Simulation summary

- hexagonal ZrMoP (P-62m), (10-10) surface plane, slab thickness = 6.0 Å: GGA-PBEsol computed band gap 0.00 eV
- zincblende SnC (F-43m): GGA-PBE volume 16.4 Å³ per atom
- tetragonal Pb2TiSnO6 (I4mm): mBJ computed widest gap near the Fermi level 2.929 eV, computed gap between filled and empty levels 2.929 eV
- chalcopyrite CuAlS2 (I-42d), (110) surface, 5.7 Å film: GGA-PBEsol electron affinity 4.58 eV
- trigonal InGaAlAs3 (P3m1), (11-20) surface plane, slab thickness = 6.2 Å: HSE computed smallest direct gap 1.200 eV
- Ga3AlSb4 (R3m), Pb substituting for Al, 1 in 4: r²SCAN computed gap between filled and empty levels 0.000 eV
- tetragonal Hf2TiC3 (I4/mmm), (110) surface plane, slab thickness = 9.1 Å: rev-vdW-DF2 computed band gap 0.00 eV
- monoclinic LiBiCl4 (C2/m), isolated sheet, 3-layer-thick film: PBE+D3(BJ) ionization potential 7.45 eV
- rhombohedral ordered Sn0.5Ge0.5Se0.5Te0.5 (R3m): SevenNet-l3i5 (machine-learned potential) bulk modulus 34 GPa
- AgIn (P-6m2), (11-20) surface, 9.7 Å film: r²SCAN computed band gap 0.00 eV
- tetragonal CaMnSi (P4/nmm), (100) surface plane, slab thickness = 5.8 Å: GGA-PBEsol mean distance to the nearest neighbour 2.529 Å, distance between the film's outermost nuclei 4.491 Å, shortest distance between two atoms 2.300 Å
- tetragonal LaRh2B2C (I4/mmm), (100) surface plane, slab thickness = 7.7 Å: PET-MAD-S 1.6 (machine-learned potential) surface energy 1.93 J/m²